Calculated properties

- bare Mo(110) surface relative to amorphous Ta2O5 with 4.7 OH nm⁻², initial uptake of bis(ethylbenzene)molybdenum with no inhibitor, precursor pressure at the surface 10 Pa: transition-state theory on optB88-vdW//r2SCAN+rVV10 (no better than guessing on published processes) (remark: r2SCAN+rVV10 missed its lab check on sticking probabilities; first steps on ideal surfaces, not a film's selectivity; one patch of a glass that a learned potential made; the limits are for a further step that takes 1 s or no time; the slab has a lower form; this approach missed its lab check on selectivity; uptake on Mo(110) may be too high; uptake on Ta2O5 may be too low) lower bound on the base-10 logarithm of the uptake rate on Mo(110) relative to Ta2O5 at 150 °C 0.0, lower bound on the base-10 logarithm of the uptake rate on Mo(110) relative to Ta2O5 at 250 °C 2.8, lower bound on the base-10 logarithm of the uptake rate on Mo(110) relative to Ta2O5 at 350 °C 3.3, upper bound of log_10(r_Mo(110)/r_Ta2O5), r = uptake rate, at 150 °C 7.4, upper bound of log_10(r_Mo(110)/r_Ta2O5), r = uptake rate, at 250 °C 9.7, upper bound of log_10(r_Mo(110)/r_Ta2O5), r = uptake rate, at 350 °C 11.2